Relaxed structures from a DFT study of a recoiling W atom in WSe2; 2H polytype, bonded to 6 Se, 150-atom cell at 0 K, at r2SCAN+rVV10's lattice, 16° from pointing at a bonded neighbour, on a line that passes 0.7 Å from the Se atom 2.4 Å ahead

They can include metastable forms, forms that only their symmetry keeps from distorting, and reference structures, such as a clean host or a free molecule. Many lattices were held, and may come from another functional. Learned potentials proposed many of the starting structures, and made any amorphous part.

A supercell after a recoil (100 Se and 50 W atoms), relaxed in r2SCAN:
150
Lattice="6.6108 5.7251 -13.1797 1.6527 8.5876 13.1797 16.5269 0 0" pbc="T T T"
W 8.231 4.845 -10.078
W 21.442 4.837 -10.083
W 11.55 4.886 -10.034
W 14.842 4.886 -10.027
W 18.127 4.877 -10.037
W 19.735 7.631 -10.005
W 9.948 7.654 -10.008
W 13.201 7.742 -10.02
W 16.487 7.742 -10.019
Se 8.203 6.82 -8.505
Se 21.5 6.826 -8.53
Se 6.573 3.947 -8.399
Se 9.871 3.949 -8.375
Se 13.189 3.938 -8.361
Se 16.492 3.929 -8.363
Se 19.803 3.93 -8.381
Se 14.843 6.789 -8.354
Se 18.094 6.749 -8.336
Se 11.583 6.762 -8.339
Se 4.932 4.874 -5.096
Se 8.242 4.875 -5.097
Se 11.553 4.868 -5.081
Se 14.851 4.872 -5.074
Se 18.156 4.872 -5.086
Se 6.585 7.732 -5.099
Se 9.895 7.727 -5.095
Se 13.202 7.73 -5.081
Se 16.501 7.733 -5.081
Se 19.807 7.729 -5.091
Se 8.242 10.595 -5.096
Se 11.546 10.592 -5.095
Se 14.851 10.596 -5.092
Se 18.155 10.596 -5.091
Se 21.454 10.598 -5.093
W 3.284 3.917 -3.424
W 6.588 3.921 -3.432
W 9.891 3.921 -3.424
W 13.203 3.917 -3.406
W 16.509 3.909 -3.426
W 4.935 6.778 -3.429
W 8.239 6.78 -3.431
W 11.545 6.777 -3.421
W 14.854 6.78 -3.411
W 18.156 6.779 -3.419
W 6.586 9.642 -3.436
W 9.893 9.639 -3.431
W 13.199 9.643 -3.426
W 16.502 9.647 -3.424
W 19.806 9.64 -3.426
Se 3.286 2.007 -1.765
Se 6.586 2.013 -1.767
Se 9.887 2.013 -1.761
Se 13.196 2.004 -1.753
Se 16.508 1.999 -1.761
Se 4.938 4.872 -1.762
Se 8.236 4.875 -1.764
Se 11.541 4.872 -1.752
Se 18.149 4.864 -1.755
Se 6.587 7.736 -1.767
Se 9.888 7.734 -1.763
Se 13.192 7.738 -1.757
Se 16.506 7.742 -1.758
Se 19.814 7.734 -1.761
Se 8.238 10.593 -1.769
Se 11.542 10.597 -1.767
Se 14.847 10.603 -1.763
Se 18.157 10.601 -1.763
Se 21.462 10.595 -1.766
Se 14.879 4.865 -1.74
Se 1.765 0.962 1.367
Se 14.695 0.957 1.382
W 16.377 4.878 1.395
Se 18.113 6.887 1.402
Se 14.82 6.951 1.422
Se 8.228 12.484 1.448
Se 4.978 1.057 1.469
Se 8.234 1.073 1.491
Se 11.484 1.051 1.468
Se 6.567 3.935 1.505
Se 9.92 3.939 1.51
Se 4.921 6.768 1.499
Se 8.232 6.785 1.502
Se 11.537 6.774 1.51
Se 6.573 9.635 1.484
Se 9.883 9.638 1.489
Se 13.17 9.675 1.494
Se 16.49 9.714 1.475
Se 19.801 9.657 1.479
Se 11.564 12.502 1.462
Se 14.848 12.524 1.481
Se 18.136 12.52 1.476
Se 21.418 12.487 1.461
Se 3.194 3.915 1.575
Se 13.341 3.904 1.598
Se 16.575 2.69 2.161
W 8.226 10.607 3.139
W 11.528 10.622 3.149
W 18.149 10.62 3.145
W 21.444 10.603 3.141
W 4.905 4.875 3.178
W 8.237 4.88 3.164
W 11.579 4.88 3.186
W 6.567 7.737 3.159
W 9.888 7.741 3.166
W 13.162 7.78 3.18
W 16.488 7.824 3.153
W 19.793 7.756 3.151
W 14.836 10.625 3.152
W 18.091 5.026 3.253
W 14.848 5.087 3.353
Se 3.24 3.855 4.824
Se 6.576 3.927 4.827
Se 9.897 3.929 4.827
Se 4.908 6.791 4.827
Se 8.226 6.79 4.823
Se 11.534 6.794 4.845
Se 6.575 9.656 4.81
Se 9.873 9.663 4.816
Se 13.161 9.7 4.827
Se 16.498 9.714 4.823
Se 19.81 9.666 4.811
Se 13.208 3.836 4.852
Se 18.148 6.918 4.861
Se 14.826 6.996 4.908
Se 16.478 4.18 5
Se 3.283 7.735 8.085
Se 6.587 7.735 8.083
Se 9.892 7.737 8.086
Se 13.195 7.741 8.092
Se 16.501 7.737 8.091
Se 4.935 10.601 8.085
Se 8.24 10.6 8.083
Se 11.546 10.602 8.09
Se 14.851 10.605 8.099
Se 18.155 10.593 8.089
W 1.629 6.777 9.747
W 4.936 6.778 9.747
W 8.239 6.782 9.749
W 6.588 9.644 9.748
W 11.543 6.782 9.752
W 14.848 6.78 9.752
W 3.286 9.642 9.751
W 9.892 9.646 9.75
W 13.196 9.647 9.758
W 16.502 9.642 9.758
Se 3.283 7.729 11.41
Se 6.585 7.736 11.412
Se 9.89 7.738 11.414
Se 13.196 7.735 11.417
Se 16.504 7.727 11.415

A supercell after a recoil (100 Se and 50 W atoms), relaxed in r2SCAN:
150
Lattice="6.6108 5.7251 -13.1797 1.6527 8.5876 13.1797 16.5269 0 0" pbc="T T T"
W 8.222 4.916 -10.005
W 11.536 4.91 -9.961
W 21.48 4.916 -9.977
W 9.851 7.777 -9.979
W 13.178 7.767 -10.001
W 16.513 7.766 -9.987
W 19.842 7.775 -9.964
W 14.848 4.891 -9.893
W 18.167 4.921 -9.895
Se 6.598 3.946 -8.336
Se 9.858 3.957 -8.327
Se 19.855 3.969 -8.269
Se 8.207 6.812 -8.32
Se 11.522 6.833 -8.326
Se 21.501 6.821 -8.307
Se 14.836 6.855 -8.314
Se 18.167 6.858 -8.294
Se 13.155 4.014 -8.216
Se 16.519 4.022 -8.173
Se 16.465 7.675 -5.272
Se 14.752 10.638 -5.275
Se 18.159 10.629 -5.289
Se 13.131 7.727 -5.182
Se 19.819 7.683 -5.221
Se 21.515 10.631 -5.195
Se 14.816 4.839 -5.149
Se 18.145 4.845 -5.137
Se 4.923 4.866 -5.106
Se 8.214 4.887 -5.091
Se 11.507 4.878 -5.109
Se 6.583 7.736 -5.109
Se 9.852 7.745 -5.108
Se 8.232 10.618 -5.101
Se 11.471 10.629 -5.148
W 16.416 9.623 -3.698
W 14.819 6.778 -3.552
W 19.86 9.612 -3.627
W 13.154 9.662 -3.552
W 13.172 3.934 -3.45
W 16.477 3.933 -3.464
W 4.905 6.789 -3.472
W 11.514 6.792 -3.464
W 18.129 6.801 -3.548
W 6.569 9.662 -3.464
W 3.262 3.931 -3.441
W 6.566 3.933 -3.427
W 9.868 3.935 -3.433
W 8.218 6.792 -3.43
W 9.87 9.654 -3.445
Se 18.146 10.627 -2.223
Se 14.844 10.58 -1.951
Se 13.201 7.766 -1.859
Se 16.456 7.781 -1.949
Se 19.755 7.783 -1.867
Se 21.398 10.6 -1.852
Se 3.265 2.029 -1.763
Se 6.575 2.008 -1.78
Se 9.864 2.003 -1.797
Se 13.165 2.026 -1.781
Se 16.477 2.044 -1.771
Se 4.903 4.903 -1.776
Se 8.218 4.886 -1.759
Se 11.529 4.896 -1.779
Se 14.832 4.922 -1.818
Se 18.12 4.932 -1.82
Se 9.881 7.749 -1.776
Se 6.544 7.756 -1.79
Se 8.212 10.602 -1.775
Se 11.556 10.598 -1.813
Se 17.293 10.114 -0.113
Se 4.902 1.08 1.533
Se 1.567 1.169 1.542
Se 6.552 3.939 1.499
Se 9.917 3.929 1.502
Se 8.226 6.813 1.494
Se 11.588 6.813 1.528
Se 6.548 9.685 1.541
Se 9.9 9.68 1.509
Se 8.226 12.547 1.509
Se 11.552 12.54 1.534
Se 8.242 1.037 1.56
Se 11.571 1.064 1.563
Se 14.9 1.16 1.557
Se 13.32 3.947 1.563
Se 3.15 3.963 1.562
Se 14.932 6.737 1.647
Se 4.876 6.828 1.552
Se 13.247 9.664 1.6
Se 14.868 12.492 1.619
Se 21.441 12.532 1.592
Se 18.086 6.757 1.662
Se 19.772 9.688 1.687
Se 18.175 12.491 1.69
Se 16.482 9.622 1.998
W 8.235 4.893 3.147
W 4.905 4.895 3.182
W 11.566 4.894 3.176
W 13.209 7.743 3.248
W 6.583 7.76 3.183
W 9.888 7.76 3.161
W 8.237 10.631 3.175
W 11.538 10.618 3.203
W 16.502 2.163 3.256
W 14.952 4.831 3.302
W 18.056 4.839 3.31
W 19.794 7.747 3.292
W 21.475 10.62 3.279
W 16.501 7.631 3.42
W 14.765 10.661 3.382
W 18.218 10.651 3.445
Se 6.583 3.953 4.822
Se 9.887 3.962 4.825
Se 8.243 6.793 4.817
Se 11.51 6.79 4.843
Se 9.872 9.661 4.835
Se 3.275 3.939 4.881
Se 13.201 3.949 4.877
Se 4.969 6.777 4.87
Se 13.107 9.642 4.945
Se 6.633 9.651 4.872
Se 16.504 3.916 5.034
Se 14.781 6.717 4.979
Se 18.209 6.718 5.001
Se 16.474 9.65 5.045
Se 19.888 9.635 5.009
Se 9.826 7.813 7.948
Se 6.525 7.779 8.04
Se 13.232 7.808 7.976
Se 3.251 7.761 8.087
Se 16.511 7.763 8.075
Se 4.907 10.611 8.085
Se 8.201 10.635 8.069
Se 11.52 10.638 8.062
Se 14.84 10.622 8.069
Se 18.141 10.599 8.081
W 11.519 6.888 9.544
W 8.218 6.792 9.626
W 4.907 6.793 9.723
W 14.822 6.794 9.683
W 6.564 9.662 9.736
W 9.859 9.657 9.699
W 13.181 9.662 9.709
W 16.482 9.665 9.743
W 1.612 6.794 9.751
W 3.261 9.66 9.757
Se 9.882 7.71 11.304
Se 13.141 7.726 11.323
Se 3.27 7.743 11.415
Se 6.601 7.72 11.358
Se 16.454 7.739 11.389

A supercell after a recoil (100 Se and 50 W atoms), relaxed in r2SCAN:
150
Lattice="6.6108 5.7251 -13.1797 1.6527 8.5876 13.1797 16.5269 0 0" pbc="T T T"
W 8.261 4.892 -10.039
W 11.542 4.918 -9.961
W 21.402 4.898 -10.005
W 9.891 7.688 -10.046
W 19.763 7.69 -10.032
W 13.17 7.782 -9.991
W 16.478 7.782 -9.978
W 14.828 4.92 -9.879
W 18.127 4.93 -9.889
Se 6.58 3.997 -8.368
Se 8.207 6.824 -8.445
Se 21.465 6.844 -8.431
Se 9.858 3.959 -8.325
Se 19.819 3.974 -8.261
Se 11.519 6.844 -8.325
Se 14.816 6.884 -8.296
Se 18.134 6.874 -8.294
Se 13.14 4.036 -8.203
Se 16.495 4.047 -8.158
Se 16.466 7.665 -5.281
Se 19.822 7.672 -5.252
Se 14.752 10.641 -5.298
Se 18.163 10.626 -5.323
Se 13.14 7.724 -5.185
Se 11.473 10.628 -5.171
Se 21.531 10.63 -5.24
Se 14.815 4.837 -5.13
Se 18.146 4.839 -5.125
Se 4.917 4.86 -5.119
Se 8.218 4.89 -5.112
Se 11.519 4.876 -5.107
Se 6.587 7.737 -5.145
Se 9.857 7.743 -5.131
Se 8.235 10.621 -5.133
W 16.416 9.625 -3.724
W 19.877 9.608 -3.67
W 18.132 6.807 -3.553
W 13.158 9.668 -3.568
W 16.478 3.922 -3.46
W 4.908 6.788 -3.498
W 8.219 6.795 -3.455
W 11.516 6.795 -3.472
W 14.827 6.783 -3.545
W 6.574 9.663 -3.495
W 9.87 9.655 -3.47
W 3.268 3.929 -3.431
W 6.569 3.94 -3.441
W 9.866 3.94 -3.442
W 13.173 3.933 -3.431
Se 18.161 10.625 -2.276
Se 16.468 7.803 -1.958
Se 14.85 10.587 -1.97
Se 13.198 7.778 -1.866
Se 19.771 7.795 -1.892
Se 21.403 10.599 -1.885
Se 3.276 2.02 -1.761
Se 6.582 2.012 -1.796
Se 9.862 2.005 -1.811
Se 13.157 2.013 -1.776
Se 16.479 2.034 -1.76
Se 4.915 4.913 -1.785
Se 8.217 4.895 -1.773
Se 11.519 4.904 -1.778
Se 14.859 4.922 -1.796
Se 18.1 4.937 -1.806
Se 6.547 7.761 -1.817
Se 9.876 7.755 -1.794
Se 8.212 10.601 -1.799
Se 11.554 10.599 -1.833
Se 17.333 10.198 -0.164
W 16.519 4.998 1.058
Se 1.716 1.007 1.432
Se 14.912 6.977 1.406
Se 18.076 6.993 1.442
Se 11.463 1.042 1.533
Se 14.715 1 1.451
Se 4.971 1.06 1.501
Se 3.119 3.946 1.519
Se 13.291 3.932 1.513
Se 6.52 3.971 1.519
Se 9.897 3.96 1.52
Se 8.203 6.828 1.52
Se 11.551 6.829 1.524
Se 9.873 9.688 1.521
Se 11.583 12.506 1.523
Se 8.205 12.554 1.516
Se 8.221 1.063 1.567
Se 4.868 6.843 1.556
Se 6.53 9.693 1.556
Se 13.211 9.703 1.596
Se 14.862 12.526 1.614
Se 21.375 12.5 1.587
Se 19.771 9.719 1.695
Se 18.145 12.532 1.692
Se 16.462 9.767 1.953
Se 16.476 3.188 2.668
W 14.95 5.143 3.128
W 4.833 4.922 3.176
W 8.21 4.911 3.167
W 11.588 4.921 3.162
W 18.004 5.149 3.164
W 6.552 7.775 3.203
W 9.876 7.776 3.176
W 13.19 7.77 3.232
W 8.216 10.641 3.185
W 11.524 10.62 3.212
W 16.479 7.768 3.341
W 19.775 7.771 3.293
W 21.45 10.624 3.294
W 14.741 10.701 3.38
W 18.2 10.693 3.442
Se 3.078 3.905 4.769
Se 13.352 3.92 4.758
Se 6.518 3.979 4.826
Se 9.905 3.989 4.825
Se 8.223 6.808 4.833
Se 11.523 6.797 4.845
Se 4.918 6.779 4.883
Se 13.095 9.649 4.943
Se 6.612 9.666 4.892
Se 9.854 9.677 4.852
Se 14.827 6.817 4.955
Se 18.11 6.823 4.992
Se 19.858 9.646 5.013
Se 16.452 9.712 5.031
Se 9.826 7.822 7.923
Se 6.527 7.785 8.023
Se 13.236 7.817 7.951
Se 11.526 10.646 8.049
Se 3.254 7.769 8.076
Se 16.515 7.776 8.061
Se 4.906 10.618 8.085
Se 8.199 10.643 8.054
Se 14.844 10.634 8.073
Se 18.144 10.598 8.082
W 11.521 6.895 9.513
W 8.223 6.796 9.605
W 1.613 6.792 9.73
W 4.911 6.792 9.704
W 14.826 6.792 9.653
W 6.567 9.664 9.725
W 9.862 9.661 9.679
W 13.182 9.662 9.698
W 16.482 9.666 9.746
W 3.266 9.662 9.759
Se 6.606 7.717 11.341
Se 9.889 7.713 11.28
Se 13.142 7.716 11.298
Se 3.273 7.733 11.402
Se 16.451 7.726 11.374
